Simulation summary

According to OFR2, ZrAg5 (P4/mmm) (remark: doubtful: it includes the strain energy of another functional's geometry) has a formation energy of 0.00 eV/atom.
At the MACE-MPA-0 (machine-learned potential) level, monoclinic Zn<sub>4</sub>Ga<sub>6</sub>AlIn<sub>5</sub> (C2/m, #12) shows a formation energy of 0.07 eV/atom.
According to HSE, cubic Ag<sub>3</sub>AuSn<sub>4</sub>Sb<sub>4</sub> (P-43m, #215) has a formation energy of 0.09 eV/atom.
According to HSE, Zr3ScCo8Al4 (Pm-3m) (remark: doubtful) has a formation energy of -0.48 eV/atom.
According to MS1, orthorhombic Ta<sub>4</sub>GaTe<sub>2</sub>Se<sub>2</sub>S<sub>4</sub> (Imm2, #44) has a formation energy of -0.77 eV/atom.
According to r2SCAN+D3(BJ), monoclinic CuCd<sub>2</sub>GaTe<sub>2</sub>S<sub>2</sub> (C2, #5) (remark: doubtful: it includes the strain energy of another functional's geometry) has a formation energy of -0.55 eV/atom.
According to DFT-LDA, orthorhombic MnPd<sub>4</sub>Zn<sub>3</sub> (Pmmm, #47) (remark: doubtful: it includes the strain energy of another functional's geometry) has a formation energy of -0.39 eV/atom.
At the SevenNet-l3i5 (machine-learned potential) level, Zr2AgAl2 (P4/mbm) (remark: doubtful: it relaxed to a cell whose proportions differ from the given one's by over 8%) shows a formation energy of -0.32 eV/atom.
According to r²SCAN, tetragonal AgBi<sub>2</sub>SbTe<sub>4</sub> (I4/mmm, #139) has a formation energy of -0.06 eV/atom.
At the rev-vdW-DF2 level, Hf2CSe (P63/mmc) (remark: doubtful: it includes the strain energy of another functional's geometry) shows a formation energy of -1.29 eV/atom.
At the DFT-LDA level, TiCuNi4 (R3m) shows a formation energy of -0.21 eV/atom.
According to GGA-PBEsol, rhombohedral Mg<sub>2</sub>HfTiO<sub>6</sub> (R3, #146) has a formation energy of -3.17 eV/atom.